Simulation summary

According to DFT-HSE06, an oxygen vacancy close to the interface between amorphous Al₂O₃ and (2̄01) β-Ga₂O₃ (6.0 Å into the β-Ga2O3 from interface 1, at a site bonded to 4 Ga) (remark: one site in one model; this method missed its lab check) has a 69Ga isotropic hyperfine interaction at the main spin-bearing atom, charge state +1 of 1728.4 MHz.